## clean CoSi$_2$(111) surface with Si–Co–Si trilayer termination, surface Co atom (bonded to 7 Si, and to O of the adsorbate; 0.7 Å below the adsorbate-free surface's top heavy atom) beside intact adsorbed HCHO, surface coverage 0.91 nm⁻²
RPBE ΔSCF on r2SCAN+rVV10 geometries results
remark: its lab check passed, but had no case like this
core-level Co 2p3/2 binding-energy shift (relative to the substrate's own line): -0.39 eV

## clean Co(0001), surface Co atom (bonded to 9 Co, and to Si and Cl of the adsorbate; 0.2 Å above the adsorbate-free surface's top heavy atom) beside reacted SiCl4 (split into Cl2Si (on Co) and 2 × Cl (on Co)), surface coverage 1.19 nm⁻²
r2SCAN ΔSCF on r2SCAN+rVV10 geometries results
remark: its lab check passed, but had no case like this; other products may be lower; about the mean of a spin-split line
core-level Co 2p3/2 binding-energy shift (relative to the substrate's own line): -0.18 eV
initial-state part of the Co 2p3/2 shift (relative to the substrate's own line): -0.28 eV
final-state (screening) part of the Co 2p3/2 shift (relative to the substrate's own line): 0.10 eV